Calculated properties

- Si$_4$SeS (space group P-1): hybrid DFT (HSE06) (remark: doubtful: it includes the strain energy of another functional's geometry) Si$_2$Se–Si$_2$S mixing energy (Cmcm endmembers as reference) -2.458 meV atom⁻¹